Ru3As4Te2 (No. 14) / r2SCAN+rVV10 / formation energy -0.48 eV/atom